Calculated properties

Task: estimate the PBEsol result for substitutional Au (Mo site) at the 1/2⟨111⟩ dislocation of screw character in molybdenum (space group Im-3m, no. 229) (b = 1/2⟨111⟩, ξ ∥ ⟨111⟩, defect repeated periodically every 8.1 Å along the line).
Answer: shortest bond length of Au at the dislocation core 2.69 Å, Löwdin Q(Au), core site 0.58 e, distance of the lowest-energy site from the dislocation core centre 1.6 Å and excess Voronoi volume of its most stable site in the clean dislocation core 3.3 %